tetragonal CsMnSe2 (I-4m2) by r2SCAN+SOC → electronic density of states near the Fermi level (within about 0.2 eV) 0.526 states/eV per atom, maximum site-projected spin moment 4.075 μB, maximum on-site orbital magnetic moment (absolute value) 0.027 μB
rhombohedral F6RbW (R-3), lattice fixed to that of RbCrF6 by PBEsol (remark: doubtful: the cells may be in different spin or electronic states, so their differences needn't come from the stated change) → electronic density of states near the Fermi level (within about 0.2 eV) 1.920 states/eV per atom
orthorhombic InPt3 (Cmmm) by PBEsol → electronic density of states near the Fermi level (within about 0.2 eV) 0.558 states/eV per atom, average vF 4.200 10⁵ m/s, directionally averaged bare plasma frequency 4.785 eV, ρ × λ (directional average) 13.02 10⁻¹⁶ Ω m²
tetragonal CaCuO2 (P4/mmm), +1.6% biaxial strain parallel to (110) by MS-PBEl → electronic density of states near the Fermi level (within about 0.2 eV) 0.175 states/eV per atom, average vF 6.861 10⁵ m/s, E(ε) − E(0) 4.266 meV atom⁻¹, average of the two in-plane principal stresses (tension taken as positive) 3.789 GPa
TiPtHg (P4/nmm) by r²SCAN → electronic density of states near the Fermi level (within about 0.2 eV) 0.795 states/eV per atom
tetragonal CuMoNi2 (P4/mmm) by MS-B86bl → electronic density of states near the Fermi level (within about 0.2 eV) 0.710 states/eV per atom
hexagonal Ag3BCa (P-6m2), lattice fixed to that of CaPt3B by r2SCAN+SOC → electronic density of states near the Fermi level (within about 0.2 eV) 0.391 states/eV per atom
trigonal Co2LaSi2Zr (P-3m1) by PBEsol → electronic density of states near the Fermi level (within about 0.2 eV) 0.795 states/eV per atom
tetragonal AlRu (P42/mmc) by LDA → electronic density of states near the Fermi level (within about 0.2 eV) 1.036 states/eV per atom
Ti4AuAg (P4/mmm) by HSE06 → electronic density of states near the Fermi level (within about 0.2 eV) 0.327 states/eV per atom
HfCuAl (Immm), on the lattice of HfCuZn by PBEsol → electronic density of states near the Fermi level (within about 0.2 eV) 0.736 states/eV per atom, directionally averaged bare plasma frequency 4.715 eV, ρ × λ (directional average) 9.715 10⁻¹⁶ Ω m²
trigonal Mo2Se6Ti (P3m1), (0001)-plane biaxial strain: -1.5%, cell clamped out of plane by HSE06+D3(BJ) → electronic density of states near the Fermi level (within about 0.2 eV) 0.090 states/eV per atom, E(ε) − E(0) 6.836 meV atom⁻¹, average of the two in-plane principal stresses (tension taken as positive) -3.911 GPa